Calculated properties

r²SCAN run on Ca3La4 in I4/mmm, (101) surface, 3.7 Å film (remark: doubtful: the cells may differ in a second way, such as a distortion that only some of them made, so their differences needn't come from the stated change) finished: surface energy σ = 0.67 J m-2